First-principles data

With B3LYP-D4/C-PCM, we obtain for the solvated second intermediate (INT2) in HF2⁻ cleavage of the Si-Si bond of cluster Si(SiH3)F2-SiH3 (Si model) in aqueous solution (2 further explicit waters, etchant at 1 mol/L, associative path; at this point: with the bond broken and a new group on the center) an interatomic distance r(Si-Si) for the bond to the departing group of 4.118 Å.